crystal  case  method  remark  thermochemical threshold at 0 K [eV]
gas-phase dissociative electron attachment e⁻ + MgCl(NHMe) → Mg(NHMe)⁻ + Cl  -  PBE0-D3(BJ)//ωB97X-D3(BJ)  not checked against measurements  3.67
gas-phase dissociative ionization e⁻ + MoCpCl → MoCp⁺ + Cl + 2 e⁻  -  ωB97M-V//ωB97X-D3(BJ)  not checked against measurements  11.06
the gas-phase dissociative ionization e⁻ + (SiMeCl2)2 → CH3SiClSiCl2CH3⁺ (rearranged) + Cl + 2 e⁻  parent molecule: 1,1,2,2-tetrachloro-1,2-dimethyldisilane  ωB97M-V//ωB97X-D3(BJ)  not checked against measurements  11.46
the gas-phase dissociative ionization e⁻ + SiH2ClI → SiH2I⁺ + Cl + 2 e⁻  -  r2SCAN-D4//ωB97X-D3(BJ)  not checked against measurements  12.26
gas-phase dissociative ionization e⁻ + AlMe(SiMe3) → AlMe + SiMe3⁺ + 2 e⁻  -  ωB97M-V//ωB97X-D3(BJ)  not checked against measurements  7.34
the gas-phase dissociative electron attachment e⁻ + Al(iBu)2 → Al(iBu) + iBu⁻  -  ωB97M-V//ωB97X-D3(BJ)  not checked against measurements  1.62
ionizing collision of an electron with a free VF3 molecule producing VF2 + F⁺ + 2e  -  PBE0-D3(BJ)//ωB97X-D3(BJ)  not checked against measurements  22.48
gas-phase dissociative attachment (e + Fe(CO)4 → CO + Fe(CO)3⁻)  -  B2GP-PLYP-D3(BJ)//ωB97X-D3(BJ)  not checked against measurements; a ground state's spin is unsure; spin-contaminated  0.17
ionizing collision of an electron with a free NiCl2(OH2) molecule producing NiCl(OH2) + Cl⁺ + 2e  -  CCSD(T)//ωB97X-D3(BJ)  not checked against measurements  16.15
the gas-phase dissociative ionization e⁻ + As(NH2) → As⁺ + NH2 + 2 e⁻  -  ωB97M-V//ωB97X-D3(BJ)  not checked against measurements; a ground state's spin is unsure; an atom's spin-orbit lowering may be too small  12.25
gas-phase ion-pair formation e⁻ + AsH2Ph → AsHPh⁺ + H⁻ + e⁻  -  PBE0-D3(BJ)//ωB97X-D3(BJ)  not checked against measurements  9.87
gas-phase ion-pair formation e⁻ + YH(OEt)2 → Y(OEt)2⁺ + H⁻ + e⁻  -  r2SCAN-D4//ωB97X-D3(BJ)  not checked against measurements  7.46
gas-phase ion-pair formation e⁻ + SiMe3(NHMe) → SiMe3⁻ + NHMe⁺ (rearranged) + e⁻  -  ωB97M-V//ωB97X-D3(BJ)  not checked against measurements  9.43
gas-phase ion-pair formation e⁻ + TaCl4(NMe2) → TaCl3(NMe2)⁺ + Cl⁻ + e⁻  -  PBE0-D3(BJ)//ωB97X-D3(BJ)  not checked against measurements  6.65
gas-phase dissociative electron attachment e⁻ + GeH2(NCMe) → GeH(NCMe)⁻ (as loosely held pieces) + H  NCMe: acetonitrile  r2SCAN-D4//ωB97X-D3(BJ)  not checked against measurements  1.86
the gas-phase dissociative ionization e⁻ + SiBr2I → SiBrI⁺ + Br + 2 e⁻  -  ωB97M-V//ωB97X-D3(BJ)  not checked against measurements  11.05
the gas-phase dissociative ionization e⁻ + Me2NNH2 → NMe2 + NH2⁺ + 2 e⁻  parent molecule: 1,1-dimethylhydrazine  B2GP-PLYP-D3(BJ)//ωB97X-D3(BJ)  this method's mean absolute error is over its lab check's limit  13.57
dissociative electron attachment to gas-phase GaO2 yielding GaO⁻ + O  -  PBE0-D3(BJ)//ωB97X-D3(BJ)  not checked against measurements  0.63
the gas-phase dissociative electron attachment e⁻ + ZnCl2(SMe2) → ZnCl(SMe2) + Cl⁻  -  PBE0-D3(BJ)//ωB97X-D3(BJ)  not checked against measurements  1.01
the gas-phase ion-pair formation e⁻ + GeMeF3 → GeF3⁻ + CH3⁺ + e⁻  -  B2GP-PLYP-D3(BJ)//ωB97X-D3(BJ)  not checked against measurements  9.70
e + SiClBr2 → Br + SiClBr+ + 2e (dissociative ionization, gas phase)  -  r2SCAN-D4//ωB97X-D3(BJ)  not checked against measurements  11.64
gas-phase dissociative ionization e⁻ + SnMe3(OPh) → SnMe2(OPh)⁺ (rearranged) + CH3 + 2 e⁻  -  ωB97M-V//ωB97X-D3(BJ)  not checked against measurements  9.47
gas-phase ion-pair formation e⁻ + TaCl(OEt) → TaCl⁻ + OEt⁺ (rearranged) + e⁻  -  CCSD(T)//ωB97X-D3(BJ)  not checked against measurements; a ground state's spin is unsure  10.64
dissociative electron attachment to gas-phase AlH2(NCO) yielding AlH(NCO)⁻ + H  -  B2GP-PLYP-D3(BJ)//ωB97X-D3(BJ)  not checked against measurements  1.99